{"compound": "α-cristobalite SiO2(101) surface with 4.9 single silanol groups per nm²", "system": "Zr atom (in C9H17N2O3Zr; bonded to 2 N and 3 C, and to O of the surface) of the adsorbed product of the step O-Zr(C5H5)(NMe2)2* + O3 → O-Zr(NMe2)2(C5H5O3)* (earlier: ZrCp(NMe2)3 binds at O-H and loses NMe2 as HNMe2), coverage 0.61 per nm²", "method": "HSE06 ΔSCF on r2SCAN+rVV10 geometries", "remark": "its lab check passed, but had no case like this; its calibration, in a metal, may not carry over; the product may have lower forms; less sure for a transition metal in a compound", "core-level Zr 3d5/2 binding energy (from the vacuum level of the adsorbate-free surface, calibrated to one measured line) [eV]": 186.07}
{"compound": "bare α-Al2O3(0001)", "system": "F atom (bonded to C, and to Al of the surface; one of 2 alike) of intact adsorbed hexafluoroacetylacetone (enol), coverage 0.73 per nm²", "method": "r2SCAN ΔSCF on r2SCAN+rVV10 geometries", "remark": "not checked against measurements; at best metastable, as a reacted form is lower; a bond of the surface opens", "core-level F 1s binding-energy shift (relative to F bonded to C in gaseous Hhfac, a weighted mean over 4 such atoms) [eV]": -0.71, "initial-state part of the F 1s shift (relative to F bonded to C in gaseous Hhfac, a weighted mean over 4 such atoms) [eV]": 0.80, "final-state (screening) part of the F 1s shift (relative to F bonded to C in gaseous Hhfac, a weighted mean over 4 such atoms) [eV]": -1.51}
{"compound": "H interstitial in low-density amorphous InGaZnO4 (4.75 g/cm³)", "system": "Fermi level at the conduction band minimum, against ½H2", "method": "r²SCAN", "remark": "a learned potential made the glass; the activation energy is too high, to judge by measurements", "standard deviation over samples of the lowest formation energy plus long-range migration barrier (charge +1) [eV]": 0.16}
{"compound": "a-InGaZnO (In:Ga:Zn = 1:4:1)", "system": "Ga atom (bonded to 4 O; 2.67 Å from the defect) at interstitial H (charge -1; as a hydroxyl; nearest metals Ga at 2.5 Å, Zn at 2.5 Å, Ga at 2.5 Å, Ga at 2.5 Å and Ga at 2.7 Å)", "method": "LAK on r2SCAN geometries", "remark": "such values missed their lab check; a learned potential made the glass; metals trap two of the electrons, and in HSE06 such forms are almost never as stable as charge +1; includes a lasting rearrangement of the glass", "quadrupole coupling C_Q of ⁷¹Ga [MHz]": 16.1}